Calculated properties

At the r²SCAN level, Ca3AuGa2 [Cmmm] shows an imaginary dielectric function ε_2 (interband only) at 0.5 eV of 34, an imaginary dielectric function ε_2 (interband only) at 0.75 eV of 38, an imaginary dielectric function ε_2 (interband only) at 1 eV of 26, an imaginary dielectric function ε_2 (interband only) at 1.25 eV of 20, an imaginary dielectric function ε_2 (interband only) at 1.5 eV of 13 and an imaginary dielectric function ε_2 (interband only) at 2 eV of 9.4.
At the r²SCAN level, Sc5PSe4 [I4/m, No. 87] shows an incompressibility of 84 GPa.
At the r²SCAN+rVV10 level, C6H9Cl3O3 [P21, No. 4] shows a density of states effective mass for electrons of 9.7 mₑ, a conduction-band effective DOS at 300 K of 7.5e+20 cm⁻³, a ΔE to next CB of 0.00 eV, a m_h of 22 mₑ, a density of states effective mass of holes of 15 mₑ and a N_v at 300 K of 1.5e+21 cm⁻³.
According to r²SCAN+U, Sr3AgFe2O8 [Pmm2, No. 25] has an average volume per atom of 13 A^3/atom.